{"formula": "orthorhombic Ti2NbVO8", "sg": "Cmm2", "case": "P = 3 GPa", "xc": "RPBE", "D(E) averaged from about 0.4 eV below to about 0.4 eV above EF [states/eV per atom]": 0.377, "spin polarisation of the electronic states near the Fermi level [%]": 78.46, "maximum spin magnetic moment on a single atom [μB]": 1.464}
{"formula": "monoclinic Nb2CN", "sg": "Pm", "xc": "optB86b-vdW", "D(E) averaged from about 0.4 eV below to about 0.4 eV above EF [states/eV per atom]": 0.370}
{"formula": "spinel ZnNi2O4", "xc": "vdW-DF2", "D(E) averaged from about 0.4 eV below to about 0.4 eV above EF [states/eV per atom]": 0.496, "spin polarisation of the electronic states near the Fermi level [%]": 94.40, "maximum spin magnetic moment on a single atom [μB]": 0.809}
{"formula": "orthorhombic Co2Ni3Si10", "sg": "Immm", "case": "+1.5% shear deformation between [100] and [001]", "xc": "MS2", "D(E) averaged from about 0.4 eV below to about 0.4 eV above EF [states/eV per atom]": 0.166}
{"formula": "rhombohedral LaYB6C6", "sg": "R3m", "case": "under biaxial strain of +2% in the (0001) plane", "xc": "PBE", "D(E) averaged from about 0.4 eV below to about 0.4 eV above EF [states/eV per atom]": 0.194}
{"formula": "Li2VSe2", "sg": "P-4m2", "case": "P-4m2 order with 33% unlike pairs", "xc": "PBEsol", "D(E) averaged from about 0.4 eV below to about 0.4 eV above EF [states/eV per atom]": 0.445, "spin polarisation of the electronic states near the Fermi level [%]": 92.88, "maximum spin magnetic moment on a single atom [μB]": 2.496, "E − E(P-4m2 order, 67% unlike pairs) [meV atom⁻¹]": 40.88}
{"formula": "monoclinic Sr3CdFe2O6", "sg": "C2/m", "case": "under biaxial strain of +1.6% in the (100) plane", "xc": "PW91", "D(E) averaged from about 0.4 eV below to about 0.4 eV above EF [states/eV per atom]": 0.277, "spin polarisation of the electronic states near the Fermi level [%]": -54.29, "maximum spin magnetic moment on a single atom [μB]": 3.162, "strain-induced change in total energy [meV atom⁻¹]": 4.817, "average of the two in-plane principal stresses (tension taken as positive) [GPa]": 3.252}
{"formula": "GeSi2C2Sn", "sg": "P3m1", "xc": "r²SCAN", "D(E) averaged from about 0.4 eV below to about 0.4 eV above EF [states/eV per atom]": 0.114}
{"formula": "hexagonal cadmium(II) sulfide (CdS)", "sg": "P-6m2", "xc": "TPSS", "D(E) averaged from about 0.4 eV below to about 0.4 eV above EF [states/eV per atom]": 0.140}
{"formula": "trigonal ordered Ta0.5Nb0.5Co2", "sg": "P-3m1", "case": "under biaxial strain of +2% in the (0001) plane", "xc": "WC", "D(E) averaged from about 0.4 eV below to about 0.4 eV above EF [states/eV per atom]": 1.466, "spin polarisation of the electronic states near the Fermi level [%]": -11.42, "maximum spin magnetic moment on a single atom [μB]": 1.115}
{"formula": "monoclinic Sr4AgCuO8", "sg": "C2/m", "xc": "vdW-DF-C09", "remark": "doubtful", "D(E) averaged from about 0.4 eV below to about 0.4 eV above EF [states/eV per atom]": 0.372}
{"formula": "monoclinic Li2FeS3", "sg": "Cm", "xc": "PBEsol", "D(E) averaged from about 0.4 eV below to about 0.4 eV above EF [states/eV per atom]": 0.463, "maximum spin magnetic moment on a single atom [μB]": 1.729}
{"formula": "YSc6N7", "sg": "R-3m", "xc": "LDA", "D(E) averaged from about 0.4 eV below to about 0.4 eV above EF [states/eV per atom]": 0.045}
{"formula": "trigonal GaB5N3P3", "sg": "P3m1", "case": "P = 3 GPa", "xc": "r2SCAN+rVV10", "D(E) averaged from about 0.4 eV below to about 0.4 eV above EF [states/eV per atom]": 0.093}
{"formula": "rhombohedral Nb7Co6", "sg": "R-3m", "case": "-1% uniaxial strain parallel to [0001]", "xc": "PBEsol", "D(E) averaged from about 0.4 eV below to about 0.4 eV above EF [states/eV per atom]": 1.045, "strain-induced change in total energy [meV atom⁻¹]": 1.314, "uniaxial stress σ (positive in tension) [GPa]": -3.019}
{"formula": "cubic La3YFe4O12", "sg": "Im-3m", "case": "fixed La3YAl4O12 cell", "xc": "PBEsol", "D(E) averaged from about 0.4 eV below to about 0.4 eV above EF [states/eV per atom]": 0.487, "spin polarisation of the electronic states near the Fermi level [%]": -67.20, "maximum spin magnetic moment on a single atom [μB]": 2.233}
{"formula": "trigonal AgCu2Al", "sg": "P3m1", "xc": "PBEsol", "D(E) averaged from about 0.4 eV below to about 0.4 eV above EF [states/eV per atom]": 0.261}
{"formula": "hexagonal TiCo6Ge6", "sg": "P6/mmm", "xc": "PBEsol", "D(E) averaged from about 0.4 eV below to about 0.4 eV above EF [states/eV per atom]": 0.774}
{"formula": "tetragonal Bi2TaNb3Ge4Sb2", "sg": "I4mm", "xc": "WC", "D(E) averaged from about 0.4 eV below to about 0.4 eV above EF [states/eV per atom]": 0.318}
{"formula": "tetragonal NbV4Si3", "sg": "I4/mcm", "xc": "PBEsol", "D(E) averaged from about 0.4 eV below to about 0.4 eV above EF [states/eV per atom]": 0.754}
{"formula": "tetragonal CrWCuGa", "sg": "P4mm", "case": "P = 12 GPa", "xc": "r²SCAN", "D(E) averaged from about 0.4 eV below to about 0.4 eV above EF [states/eV per atom]": 0.562, "maximum spin magnetic moment on a single atom [μB]": 2.705}
{"formula": "orthorhombic HfCo5NiGe6", "sg": "Cmm2", "case": "P = 10 GPa", "xc": "r²SCAN", "D(E) averaged from about 0.4 eV below to about 0.4 eV above EF [states/eV per atom]": 0.545, "spin polarisation of the electronic states near the Fermi level [%]": 5.69, "maximum spin magnetic moment on a single atom [μB]": 0.462}
{"formula": "orthorhombic ordered Zr0.5Ti4.5Ge3", "sg": "Amm2", "case": "P = 9 GPa", "xc": "LDA", "D(E) averaged from about 0.4 eV below to about 0.4 eV above EF [states/eV per atom]": 0.698}
{"formula": "trigonal Y3Sc2InAs6", "sg": "P3m1", "xc": "WC", "D(E) averaged from about 0.4 eV below to about 0.4 eV above EF [states/eV per atom]": 0.197}
{"formula": "CsMo2O6", "sg": "Fd-3m", "xc": "PBE", "D(E) averaged from about 0.4 eV below to about 0.4 eV above EF [states/eV per atom]": 0.453, "spin polarisation of the electronic states near the Fermi level [%]": 45.76, "maximum spin magnetic moment on a single atom [μB]": 0.390}
{"formula": "trigonal TaNbMo2C2", "sg": "P3m1", "case": "P3m1 atomic arrangement with 40% mixed pairs", "xc": "PBE", "D(E) averaged from about 0.4 eV below to about 0.4 eV above EF [states/eV per atom]": 0.369}
{"formula": "trigonal Li6In5Al", "sg": "P3m1", "case": "P = 2.5 GPa", "xc": "LDA", "D(E) averaged from about 0.4 eV below to about 0.4 eV above EF [states/eV per atom]": 0.152}
{"formula": "orthorhombic Ti3Nb2VN6", "sg": "Amm2", "xc": "PBEsol", "D(E) averaged from about 0.4 eV below to about 0.4 eV above EF [states/eV per atom]": 0.460}
{"formula": "NbWMo2S8", "sg": "Imm2", "case": "+1.5% biaxial strain in the (010) plane", "xc": "r²SCAN", "remark": "doubtful", "D(E) averaged from about 0.4 eV below to about 0.4 eV above EF [states/eV per atom]": 0.215}
{"formula": "orthorhombic NbMo3S8", "sg": "Imm2", "case": "+1% (001) biaxial strain, out-of-plane dimension fixed", "xc": "PBE", "remark": "doubtful", "D(E) averaged from about 0.4 eV below to about 0.4 eV above EF [states/eV per atom]": 0.237}
{"formula": "Hf3V2Se8Te2", "sg": "P3m1", "case": "+1.5% uniaxial strain along [1-100]", "xc": "PBE+D3(BJ)", "D(E) averaged from about 0.4 eV below to about 0.4 eV above EF [states/eV per atom]": 0.482, "spin polarisation of the electronic states near the Fermi level [%]": 56.36, "maximum spin magnetic moment on a single atom [μB]": 1.357, "strain-induced change in total energy [meV atom⁻¹]": 1.319, "uniaxial stress σ (positive in tension) [GPa]": 1.248}
{"formula": "monoclinic Mo3Ru3Al5", "sg": "Cm", "xc": "LDA", "D(E) averaged from about 0.4 eV below to about 0.4 eV above EF [states/eV per atom]": 0.718}